{"compound": "ordered AlSb0.75As0.25", "space_group": "P-43m, No. 215", "system": "interstitial O (O(i)), an ordered alloy, with the pure elements as reservoirs", "method": "r²SCAN+rVV10 with HSE06 band edges", "remark": "a lower state may be missing; not checked against measurements", "defect formation enthalpy with the Fermi energy at midgap [eV]": -2.26, "ground-state defect charge for E_F − E_V = E_g/2 [e]": -2}
{"compound": "reaction in water of the OH⁻ anion with the silicon nitride model compound Si(OH)3-NHSiH3 to break the Si–N bond", "system": "1 further explicit water, etchant at 1 mol/L, associative path", "method": "LC-ωPBE-D3(BJ)/SMD//B3LYP-D4", "remark": "this method missed its lab check; with so few waters the separated reactants lie too high, so the etchant seems too reactive", "Gibbs free energy of the reactant complex relative to the separated reactants at 25 °C [kJ/mol]": -20.5, "relative Gibbs energy of TS1 (Si-O bond forming and H transfer, 25 °C, separated reactants taken as zero) [kJ/mol]": 31.8, "free-energy difference at 25 °C (first intermediate, an adduct, minus separated reactants) [kJ/mol]": -9.6, "free energy of the hydrogen-transfer transition state TS2 with respect to the isolated reactants at 25 °C [kJ/mol]": 27.8, "second-intermediate free energy referenced to the free reactants (adduct, 25 °C) [kJ/mol]": 26.4, "Gibbs free energy of the product complex relative to the separated reactants at 25 °C [kJ/mol]": -45.0}
{"compound": "hydroxylated monoclinic HfO2(001) slab carrying 7.6 bridging OH groups per square nanometer", "system": "gain peak (mostly the O-H stretch of hydrogen-bonded OH bonded to two Hf; the higher in wavenumber of 2 such) in the infrared difference spectrum (after less before, reacting groups only, field normal to the surface, 20 cm-1 line width) of the step O-H* + O-HfCl3* → (O)2HfCl2* + HCl (earlier: HfCl4 binds at O-H and loses Cl as HCl; one surface proton had also moved), 1.1 nm² cell", "method": "r²SCAN+rVV10", "remark": "not checked against measurements; the product may have lower forms", "gain in integrated IR intensity per cell, taken as that of one line of matching height [km/mol]": 3.2}
{"compound": "CH3N(C)CHCH(O)N(CH2)CH3_ads on cobalt (0001)", "method": "rev-vdW-DF2", "Bader charge on the adsorbate (net) [e]": -1.31, "work-function difference between the surface with and without the adsorbate, one adsorbate per 0.85 nm² [eV]": -1.54, "wavenumber of the stiffest harmonic adsorbate mode [cm^-1]": 3041}
{"compound": "bulk ZnO (P63mc) in which molybdenum occupies 6.25% of the zinc positions (impurity density 2.6×10²¹ cm⁻³)", "system": "periodic array of neutral dopants, at the undoped r2SCAN lattice, site symmetry m, no spin-orbit coupling", "method": "LAK on r²SCAN geometries", "remark": "not checked against measurements; another form is close in energy, and other methods may prefer it", "calculated centroid of the majority-spin Mo d-derived in-gap level, measured from the valence band maximum [eV]": 1.08, "calculated bottom of the Mo d level in the majority-spin channel within the bandgap, relative to the valence band maximum [eV]": 0.93, "calculated top of the majority-spin Mo d impurity band in the band gap, measured from the valence band maximum [eV]": 1.26, "percent occupancy of the majority-spin Mo d level in the forbidden gap [%]": 100, "share on Mo of the majority-spin Mo d level in the gap [%]": 73}
{"compound": "asymmetric-dimer Si0.5Ge0.5(100)-p(2×2) dosed from the pristine state to 9.8 adsorbed H per nm²", "system": "reaction H(g) → H(surface), 1.23 nm² cell", "method": "rev-vdW-DF2//r²SCAN+rVV10", "remark": "r2SCAN+rVV10 missed its lab check on metals; a rebuilt layer, which a real surface needn't reach; one random arrangement of the alloy", "cumulative average reaction energy up to this coverage, starting from zero [eV]": -2.89}
{"compound": "the reaction Ir(C2H4)2Cp(g) + 2 H2(g) → Ir(s) + 5/6 CpH(g) + 11/6 C2H4(g) + 7/6 CH4(g)", "method": "ωB97M(2) with measured sublimation enthalpies", "remark": "the same calculation in ωB97M-V missed its lab check", "heat of reaction at 298 K (ΔH) [eV]": -0.39}
{"compound": "decomposition of surface-bound SiHCl3 to surface-bound SiHCl2 and Cl on Si-terminated IrSi(011) (b < a < c) bearing an F precoverage of 5.1 per nm²", "system": "1.57 nm² cell", "method": "r²SCAN+rVV10//rev-vdW-DF2", "remark": "not checked against measurements", "Δ_rE for separately adsorbed species [eV]": -0.72}
{"compound": "α-cristobalite SiO2(101) with 4.9 single silanols per nm²", "system": "band of the O-H stretch of OH bonded to Si (the lower in wavenumber of 2 such; one mode per cell) at the reacting site after the step Zn-O-H* + HfCl4 → Zn-O-HfCl3* + HCl (earlier: ZnMe2 binds at O-H and loses Me as CH4, then H2O replaces the grafted group's Me with OH, releasing CH4), 1.6 nm² cell", "method": "rev-vdW-DF2", "remark": "not checked against measurements; the product may have lower forms", "per-cell infrared absorption intensity for light polarized normal to the surface [km/mol]": 56}
{"compound": "HfZrO4", "space_group": "Pc", "system": "Al on Zr's site next to Ti on Hf's site, polar orthorhombic phase, Hf and Zr in alternate (001) planes, charge 0, spin 1/2, about C1 symmetry, nucleus: Zr with 7 O at 2.03 to 2.30 Å, 3.69 Å from the atom with the most spin", "method": "DD-PBE0 on HSE06 geometries", "remark": "a lower, rearranged state exists", "site spin magnetisation (Voronoi-cell integration) [electrons]": -0.001}
{"compound": "anatase cell of 16 TiO2 units with 2 La and 1 W occupying Ti positions", "system": "lowest arrangement found, stress-free, space group P1, the ideal anatase cell's axes a ≤ b", "method": "r²SCAN+rVV10", "remark": "not checked against measurements; includes local shifts around the defects", "average polar shift of Ti in the a direction [Å]": 0.002, "polar displacement parallel to b averaged over titanium sites [Å]": 0.013, "average Ti polar off-centering along c [Å]": 0.010}
{"compound": "wurtzite BeO", "space_group": "P6_3mc, No. 186", "system": "substitutional Pb on the Be site (Pb(Be))", "method": "HSE06", "remark": "not converged with the cell's size; spin-orbit coupling matters here, and is left out; the host's gap may be too narrow", "ε(2−/4−) − E_v [eV]": 8.68, "E_c − ε(2−/4−) [eV]": 0.88}